Simulation summary

Task: estimate the LC-ωPBE-D3(BJ)/SMD//B3LYP-D4 with no outer waters and a literature proton hydration energy result for the acid dissociation [Fe(C6H5O7)(H2O)3]⁻ ⇌ [Fe(C6H5O7)(OH)(H2O)2]²⁻ + H⁺ in aqueous solution (ligand, in any protonation state: citrate) (remark: the same calculation in ωB97M-V/SMD missed its lab check; the method's mean absolute error on like measurements is 4.1 log units).
Answer: pKa at 25 °C 12.7

Q: What does DFT (r2SCAN) give for vanadium aluminium carbide (P63/mmc) (MAX phase, [2-1-10] uniaxial tension, transverse stresses relaxed) (remark: run without spin, though a magnetic state lies lower at the highest stress)?
A: The transverse strain (perpendicular to the load and to [0001], at 1% tensile strain) is -0.2 %, the transverse strain (perpendicular to the load and to [0001], at 2.5% tensile strain) is -0.4 %, the transverse strain (perpendicular to the load and to [0001], at 5% tensile strain) is -0.9 %, the transverse strain (perpendicular to the load and to [0001], at 7.5% tensile strain) is -1.4 %, the transverse strain (perpendicular to the load and to [0001], at 10% tensile strain) is -1.8 % and the transverse strain (perpendicular to the load and to [0001], at 12.5% tensile strain) is -2.0 %.

Q: What does hybrid DFT (HSE06) give for C_N–C_N in beta-trisilicon tetranitride (P63/m) (global-minimum configuration found for each charge state) (remark: the pair may not be bound; its two charges lie on unlike sites or axes; not checked against measurements)?
A: The transition level above valence band (0/-2) is 3.39 eV, the pressure coefficient of the transition level's height above the valence band (0/-2) is 11 meV/GPa and the pressure coefficient of the transition level's depth below the conduction band (0/-2) is 3 meV/GPa.

Q: What does RPBE//rev-vdW-DF2 give for Al(C2H5)F* → Al(C2H5)* + F* on Al/Ru-terminated RuAl(110) (remark: the top lies below the separated reactants or products)?
A: The activation barrier from the adsorbed reactant is 0.38 eV.

Q: What does hybrid DFT (HSE06) give for a Si atom (bonded to 3 O at 1.56 to 1.66 Å and 1 F at 1.66 Å; bonded to the added F; 0.6 Å into the amorphous HfO2 from the SiO2/HfO2 interface nearest the channel's upper face) at an O vacancy with added F (charge +1; at the SiO2/HfO2 interface nearest the channel's upper face) in a stack of La-doped HfO2/SiO2 bilayer on the Si(001) substrate (remark: one small model of the interface)?
A: The intrinsic-atomic-orbital (IAO) charge of Si (ground state) is 1.80 e.

Task: estimate the rev-vdW-DF2 result for Mo in place of one Si atom in the top plane of the Mo/Si-terminated tetragonal MoSi2(110) surface.
Answer: height of Mo above the clean surface's top atoms 0.18 Å, displacement of Mo from the lattice site 0.18 Å, distance from Mo to the nearest Si 2.58 Å, distance from Mo to the nearest Mo 2.63 Å, Bader charge of Mo 0.28 e and largest displacement of a host atom 0.11 Å

Q: What does PBEsol ΔSCF on r2SCAN+rVV10 geometries give for a C atom (bonded to N and 3 C) of intact adsorbed Ta(NtBu)(NEt2)3 on pristine p(2×2)-reconstructed Si(100) with buckled dimers (coverage = 0.42/nm2) (remark: not checked against measurements; at best metastable, as a reacted form is lower)?
A: The core-level C 1s binding-energy shift (relative to C bonded to N and 3 C in gaseous Ta(NtBu)(NEt2)3) is 0.40 eV.

Q: What does hybrid DFT (HSE06) give for an oxygen vacancy with 2 nearby Hf replaced by 2 La, near the interface of monoclinic HfO2(001) with amorphous SiO2 (0.2 Å from interface 1 in m-HfO2) (remark: one site in one model; the defect moves or rebonds away from this site; a hybrid's energy for a metal is a doubtful reference; not checked against measurements)?
A: The passivation reaction energy (negative if exothermic) exchanging atoms with double hcp La and hcp Hf (Fermi level at mid-gap of monoclinic HfO2) is 3.76 eV.

Q: What does r2SCAN+rVV10 give for P21/c Hf0.5Zr0.5O2 with 6.25% of the cations replaced by K, charge-balanced by O vacancies at 4.69% site concentration (cell and ions relaxed to zero stress, single Hf15Zr15K2O61 SQS cell)?
A: The mean Born effective charge of K is 1.26 e, the mean Born effective charge of Hf is 5.09 e, the mean Born effective charge of Zr is 5.16 e and the mean Born effective charge of O is -2.56 e.

Q: What does PBEsol on HSE06 geometries give for Ca_Hf–N_O in baddeleyite-type hafnium dioxide (charge +1, spin 1, on the O site with 3 Hf at a mean 2.08 Å, about C1 symmetry, nucleus: Hf with 6 O at 2.04 to 2.20 Å and 1 N at 2.30 Å, 2.3 Å from the atom with the most spin)?
A: The net spin on the atom (in its Voronoi cell) is 0.021 electrons.

Task: estimate the hybrid DFT (HSE06) result for V_Ge–F_i in diamond-cubic germanium (Fd-3m) (at the measured lattice, charge -1, spin 1, about Cs symmetry, nucleus: Ge with 3 Ge at 2.45 to 2.50 Å and 1 F at 2.74 Å, with the most spin, mean of 2 alike) (remark: the ground state is unsure; probably depends on the cell's size).
Answer: net spin on the atom (in its Voronoi cell) 0.326 electrons, net s spin on the atom (in its PAW sphere) 0.067 electrons and net p spin on the atom (in its PAW sphere) 0.140 electrons

Task: estimate the DD-RSH-CAM result for the point defect Au_Sc in cubic scandium(III) oxide (Ia-3) (Wyckoff position 24d, coordinated by 6 O at an average distance of 2.12 Å).
Answer: distance from the Au atom to its nearest neighbour, O (charge +2) 2.00 Å, displacement of the Au atom from the lattice site (charge +2) 0.07 Å, distance from the Au atom to its nearest neighbour, O (charge +1) 1.97 Å, displacement of the Au atom from the lattice site (charge +1) 0.08 Å, distance from the Au atom to its nearest neighbour, O (charge 0) 1.96 Å and displacement of the Au atom from the lattice site (charge 0) 0.21 Å

Task: estimate the DFT (r2SCAN) result for Pt2Si (I4/mmm) (in shear on (011) along [100], other stresses relaxed).
Answer: strain normal to the plane (at 8.3% shear strain) 0.1 %

Task: estimate the HSE06 on r2SCAN geometries result for an O atom (bonded to 3 In and 1 Ga; 3.16 Å from the defect) at an O vacancy (charge +2; the missing O was bonded to 2 In and 1 Ga; nearest metals In at 2.3 Å, In at 2.4 Å, Ga at 3.3 Å, In at 3.4 Å and In at 3.6 Å) in amorphous In-Ga oxide (In:Ga = 1:1) (remark: such values missed their lab check; a learned potential made the glass).
Answer: quadrupole coupling C_Q of ¹⁷O 1.40 MHz

Task: estimate the HSE06 on r2SCAN geometries result for an In atom (bonded to 6 O; to 5 O without the defect; 2.84 Å from the defect) at an O vacancy (charge +2; the missing O was bonded to 3 Ga; nearest metals Ga at 1.9 Å, Ga at 2.2 Å, Ga at 2.6 Å, In at 2.8 Å and Ga at 3.1 Å) in amorphous In-Ga oxide (In:Ga = 1:2) (remark: such values missed their lab check, which had only other elements; a learned potential made the glass; includes a lasting rearrangement of the glass).
Answer: quadrupole coupling C_Q of ¹¹⁵In 150 MHz

Task: estimate the PBEsol on r2SCAN geometries result for solute Cd atoms in nickel monoaluminide (Pm-3m) (chemical-potential range limited by precipitation of the pure elements or by vacancies forming spontaneously, without other compounds as competing phases) (remark: the same calculation in r2SCAN missed its lab check; this route is in doubt).
Answer: equilibrium activation energy of diffusion by Ni vacancies, from its most stable site (Ni-rich) 5.92 eV, equilibrium activation energy of diffusion by Al vacancies, from its most stable site (Ni-rich) 2.77 eV, equilibrium activation energy of diffusion by Ni vacancies, from its most stable site (Al-rich) 2.56 eV and equilibrium activation energy of diffusion by Al vacancies, from its most stable site (Al-rich) 3.88 eV

Task: estimate the r2SCAN+rVV10 result for the CoSi2(001)/Pca2_1-Hf0.5Zr0.5O2(001)/CoSi2(001) junction in short circuit with Si termination of both electrodes (8 cation planes thick, ordered alloy, fluorite-type CoSi2 strained to fit the film, abrupt single-domain model, polarization counted from cubic fluorite, with 1/2 O removed for each outermost cation at its top interface, polarized toward the top interface, at the interface that the polarization points toward) (remark: not checked against measurements; the electrode is strained by up to 5.1%).
Answer: areal density of contacts from the film's Zr to the electrode's Si 15.1 per nm², shortest length of contacts from the film's Zr to the electrode's Si 2.80 Å and mean length of contacts from the film's Zr to the electrode's Si 2.87 Å

Task: estimate the hybrid DFT (HSE06) result for polar orthorhombic (Pca21) HfO2 with S on 6.25% of the anion sites (stress-free, Hf32O60S4 cell) (remark: not checked against measurements).
Answer: lattice constant a 5.296 Å, lattice constant b 5.121 Å and lattice constant c 5.084 Å

Q: What does hybrid DFT (HSE06) give for N_O–Zn_Ga in indium gallium zinc oxide (P2/m) (ordered-cation model, O site with local environment Ga×2, Zn×2, mean 2.03 Å, N↑ − N↓ equivalent to 1 μB at q = -1 and 0 μB at q = -2) (remark: the pair isn't bound at some charges)?
A: The transition level above valence band (-1/-2) is 2.64 eV and the transition level below conduction band (-1/-2) is 0.38 eV.

Task: estimate the DFT (r2SCAN) result for beryllium in place of an zirconium atom in amorphous Zr41Si11N48 (mean of the per-site values) (remark: a learned potential made the glass).
Answer: magnetic moment of Be 0 μB and distance from Be to its nearest atom 1.71 Å

Task: estimate the DFT (r2SCAN) result for an In atom (with a share of the trapped electrons; neighbours O at 2.13, 2.23, 2.24, 2.31 and 2.60 Å; nearest metal Ga at 2.76 Å; 2.87 Å from the defect) at an O vacancy holding one H (charge -1; as H on metal; the missing O was bonded to 2 In, 1 Ga and 1 Zn; nearest metals In at 2.1 Å, Zn at 2.1 Å, Ga at 2.3 Å, In at 2.9 Å and Ga at 3.4 Å) in amorphous 2:3:1 indium-gallium-zinc oxide (remark: a learned potential made the glass; it may ionize in a larger cell; metals trap two of the electrons, and in HSE06 such forms are almost never as stable as charge +1).
Answer: gain of s electrons in the atom's sphere (relative to the same atom without the defect) 0.10

Task: estimate the hybrid DFT (HSE06) result for the point defect Sn_Se in orthorhombic antimony(III) selenide (Wyckoff 4c, CN = 3 (Sb), d_avg = 2.87 Å) (remark: a charge may not be stable; a lower state may be missing).
Answer: transition level above valence band (0/-2) 1.17 eV and transition level below conduction band (0/-2) 0.27 eV

Q: What does PBEsol on rescaled r2SCAN geometries give for an excess oxygen atom in a-WN (mean across simulation boxes, uncorrected for zero-point motion) (remark: not checked against measurements; one hop may have a higher saddle; an unconverged hop may be higher; leaves out a cell with no converged saddle; for H in metallic glasses such barriers are mostly above the measured ones; a learned potential made the glass)?
A: The activation energy of diffusion is 2.43 eV.

Q: What does HSE06 on r2SCAN geometries give for a Zn atom (bonded to 4 O; 2.24 Å from the defect) at an O vacancy (charge +2; the missing O was bonded to 1 In, 1 Ga and 2 Zn; nearest metals Zn at 1.9 Å, Zn at 2.2 Å, Ga at 2.4 Å, In at 2.6 Å and Zn at 3.1 Å) in amorphous 5:1:6 indium-gallium-zinc oxide (remark: such values missed their lab check; a learned potential made the glass)?
A: The quadrupole coupling C_Q of ⁶⁷Zn is 44.4 MHz.

Q: What does PBEsol on r2SCAN+rVV10 geometries give for perovskite SrTiO3 with 1 Ca for Sr and 1 Zr for Ti in 8 formula units (one quasi-random cell, stress-free, space group P1, pseudocubic axes a ≤ b ≤ c) (remark: not checked against measurements)?
A: The mean Born effective charge of O along a is -3.06 e, the mean Born effective charge of O along b is -3.09 e and the mean Born effective charge of O along c is -3.01 e.

Task: estimate the r2SCAN+rVV10 result for the band of the Si-O stretch of OH bonded to Hf and Si (one mode per cell) at the reacting site after the step O-HfCl3* + MeOH → O-HfCl2(OMe)* + HCl (earlier: HfCl4 binds at O-H and loses Cl as HCl) on α-cristobalite SiO2(101) with 4.9 single silanols per nm² (1.6 nm² cell) (remark: the product may have lower forms).
Answer: mean length of the stretching bonds 1.670 Å and Cartesian force constant between the bond's two atoms (along the bond) 19.5 eV/Å²

Task: estimate the rev-vdW-DF2 + harmonic transition-state theory result for subsurface P migration toward the (111) surface of Pd (1.7 P/nm², subsurface (≤ 2.15 Å deep) → surface, most stable site of each) (remark: not checked against measurements).
Answer: log10 of the rate constant in s⁻¹ (200 °C) 0.5, log10 of the rate constant in s⁻¹ (300 °C) 2.7 and log10 of the rate constant in s⁻¹ (400 °C) 4.3

Q: What does hybrid DFT (HSE06) give for the point defect Co_i in hexagonal lanthanum(III) oxide (P-3m1)?
A: The distance from the Co atom to its nearest neighbour, O (charge -1) is 1.82 Å and the distance from the Co atom to its nearest neighbour, O (charge -3) is 2.01 Å.

Q: What does ωB97M-V//ωB97X-D3(BJ) give for the gas-phase reaction of Pt(CH3)2(cod) and AlH(CH3)2 yielding PtH(CH3)(cod) and Al(CH3)3 (cod: 1,5-cyclooctadiene) (remark: not checked against measurements)?
A: The reaction enthalpy at 298 K is -40.3 kJ/mol, the Gibbs energy of reaction at 100 °C and 1 bar is -44.0 kJ/mol, the Gibbs energy of reaction at 200 °C and 1 bar is -44.7 kJ/mol, the Gibbs energy of reaction at 300 °C and 1 bar is -45.3 kJ/mol and the Gibbs energy of reaction at 400 °C and 1 bar is -45.9 kJ/mol.

Task: estimate the DFT (PBEsol) result for the band of the O-H stretch of weakly hydrogen-bonded OH bonded to Ga (one mode per cell) at the reacting site after the step O-H* + MoO2Cl2 → O-MoO2Cl* + HCl on GaAs(110), with one OH on each top Ga and one H on each top As (1.4 nm² cell) (remark: the product may have lower forms).
Answer: mean length of the stretching bonds 0.986 Å

Q: What does DFT (r2SCAN) give for solute Pt atoms in ruthenium monosilicide (Pm-3m) (chemical-potential range limited by precipitation of the pure elements or by vacancies forming spontaneously, without other compounds as competing phases) (remark: not checked against measurements)?
A: The equilibrium activation energy of diffusion as an interstitial, from its most stable site (Ru-rich) is 7.92 eV and the equilibrium activation energy of diffusion as an interstitial, from its most stable site (Si-rich) is 8.19 eV.

Task: estimate the DFT (r2SCAN) result for an O vacancy–Cl complex in the interface region of SiO2 on Si3N4 (d_int = 0.2 Å (in a-Si3N4, from interface #1)) (remark: one site in one model; the carrier is trapped on other atoms nearby; the defect moves or rebonds away from this site; not checked against measurements).
Answer: binding energy (positive if bound) relative to a free Cl atom (charge -1 before and after) 3.44 eV and binding energy (positive if bound) relative to a free Cl atom (Fermi level at the CBM of amorphous Si3N4) 3.44 eV